Simulation summary

- Sc2AsSe in P4/mmm, neutral V(Se), 32-site supercell: r²SCAN mean outward shift of the defect site's first shell of neighbours 0.024 Å, largest shift of a host atom 0.032 Å
- V3NiO8 in C2, neutral Ni(V) (site 1 of 2), 24-site supercell: GGA-PBEsol mean outward shift of the defect site's first shell of neighbours 0.111 Å, largest shift of a host atom 0.170 Å